compound & space group & system & functional & remark & result \\
\hline
NiPdGeSi & Pmn2$_{1}$ & (1 0 0) face, 5.2 Å thick layer & SevenNet-l3i5 (machine-learned potential) & - & specific surface energy 1.17 J/m² \\
In2PAs & P3m1 & (11-20) surface, 8.6 Å film & PBE & - & calculated lowest direct bandgap 1.201 eV \\
Al$_{6}$GaInAs$_{8}$ & P1 & - & PBEsol & - & In–neighbour distance averaged over the 4 closest atoms 2.597 Å \\
Mo$_{5}$As$_{4}$ & I4/m & (1 1 0) face, 6.8 Å thick layer & r²SCAN & - & electronic DOS in a window of about ±0.2 eV centered on the Fermi energy 0.774 states/eV per atom \\
L12 Pd$_{3}$Fe & - & (1 1 1) face, 4.5 Å thick layer & PBE & - & work function Φ 5.00 eV \\
NiPtGeSi & P2$_{1}$ & (1 0 0) face, 9.7 Å thick layer & PET-OMat-S (machine-learned potential) & - & specific surface energy 0.69 J/m² \\
Al$_{3}$CuPt & P3m1 & (11-20) face, 6.3 Å thick layer & PBE & doubtful: it includes the strain energy of another functional's geometry & specific surface energy 1.17 J/m² \\
AgNi & P-6m2 & (11-20) face, 6.7 Å thick layer & r²SCAN & - & spin polarization near the Fermi level -63.72 % \\